Calculated properties

At the DFT-r2SCAN level, CaNiIn (C2/m) shows a reflectance (λ = 450 nm) of 48 %, a reflectance (λ = 550 nm) of 53 %, a reflectance (λ = 633 nm) of 58 % and a reflectance (λ = 650 nm) of 59 %. According to DFT-r2SCAN, Pb2BiIrO8 (Cmmm) has a N(E_F) including spin-orbit coupling of 0.28 per eV per atom.